- Sn4S5Se3, sheet, +0.5% uniaxial strain in its plane, at right angles to a shortest lattice vector: PET-OMAD-S (machine-learned potential) strain energy per atom 0.192 meV per atom, 2D uniaxial stress σ (positive in tension) 0.304 N/m
- KNbSe2 [P63/mmc], -1% biaxial strain in the (0001) plane: GGA-PBEsol strain energy per atom 2.323 meV per atom, average in-plane stress (tensile positive) -1.480 GPa
- ordered ZnS₀.₅Se₀.₅ [P3m1, No. 156], +1.5% biaxial strain in the (0001) plane: PET-MAD-S 1.6 (machine-learned potential) strain energy per atom 3.936 meV per atom, average in-plane stress (tensile positive) 1.949 GPa
- Ga₄AlAs₃Sb₂ [Cm, No. 8], -1.6% biaxial strain in the (001) plane: SevenNet-l3i5 (machine-learned potential) strain energy per atom 3.643 meV per atom, average in-plane stress (tensile positive) -1.424 GPa
- GeSiS4 [I-4], +2.4% uniaxial strain along [110]: GGA-PBE strain energy per atom 1.012 meV per atom, tension-positive uniaxial stress 0.558 GPa
- YGaAl₄N₆ [Cm, No. 8], +1% biaxial strain in the (001) plane: GGA-PBE strain energy per atom 2.360 meV per atom, average in-plane stress (tensile positive) 3.192 GPa
- CdMn₂Te₃ [P3m1, No. 156], +2% uniaxial strain along [0001]: MACE-MPA-0 (machine-learned potential) strain energy per atom 1.195 meV per atom, tension-positive uniaxial stress 0.770 GPa
- antimony(III) sulfide (Sb₂S₃) [R3̄m, No. 166], +1% biaxial strain in the (0001) plane, other dimensions held: PBE+D3(BJ) strain energy per atom 1.846 meV per atom, average in-plane stress (tensile positive) 1.251 GPa
- ZrSi3O8 [Fmm2], -1% uniaxial strain along [001]: GGA-PBE strain energy per atom 0.521 meV per atom, tension-positive uniaxial stress -0.699 GPa
- Hg₄Zn₄S₇Se [P3m1, No. 156], -1.5% uniaxial strain along [0001]: PET-OMat-S (machine-learned potential) strain energy per atom 1.434 meV per atom, tension-positive uniaxial stress -1.274 GPa
- HfSi2O6 [C222], +5.4% shear strain between [100] and [010]: GGA-PBE strain energy per atom 4.262 meV per atom, shear stress 1.491 GPa
- gray selenium (Se), -2% uniaxial strain along [0001]: MACE-MPA-0+D3(BJ) (machine-learned potential) (remark: doubtful: it relaxed to a cell whose proportions differ from the given one's by over 8%) strain energy per atom 1.113 meV per atom, tension-positive uniaxial stress -0.619 GPa
- zinc-blende aluminum arsenide [F4̄3m, No. 216], -3% uniaxial strain along [111]: r2SCAN+D4 strain energy per atom 9.127 meV per atom, tension-positive uniaxial stress -4.266 GPa
- ordered Sn₀.₁₂₅Si₀.₈₇₅C [Cm, No. 8], +4.5% shear strain between [001] and [010]: CHGNet 0.3.0+D3(BJ) (machine-learned potential) strain energy per atom 3.242 meV per atom, shear stress 2.222 GPa
- HfSSe, isolated sheet, -0.8% uniaxial strain along a shortest lattice vector: SevenNet-0 (machine-learned potential) strain energy per atom 0.432 meV per atom, 2D uniaxial stress σ (positive in tension) -0.439 N/m
- SnWTe₄ [P6̄m2, No. 187], +1.5% biaxial strain in the (0001) plane: rev-vdW-DF2 (remark: doubtful) strain energy per atom 4.333 meV per atom